Formula & Symmetry & Case & Method & Remark & net magnetization [Bohr magnetons per atom] \\
\hline
CaFeO$_{2}$Br & C2/m & - & PBEsol & - & 0.78 \\
CoO$_{8}$Cl$_{2}$ & R-3 & 2D slab, 1 monolayer & r2SCAN+SOC & - & 0.27 \\
ScCo$_{2}$(10-10) slab & P6$_{3}$/mmc & 12.4 Å slab & PBEsol & - & 0.57 \\
Co$_{3}$Pd & P-6m2 & - & r²SCAN & - & 1.45 \\
HfNb$_{2}$TiO$_{8}$ & Cmm2 & - & r2SCAN+D3(BJ) & - & 0.17 \\
V4Fe5Al & P4/mmm & (101) surface, 11.1 Å film & r2SCAN+rVV10 & doubtful & 0.69 \\
VSnPtSe$_{6}$ & Cm & 2D slab, 1 monolayer & rVV10 & - & 0.11 \\
Ba$_{2}$CuGe$_{2}$O$_{7}$(1 0 0) slab & P-42$_{1}$m & 4.2 Å slab & SOGGA & - & 0.08 \\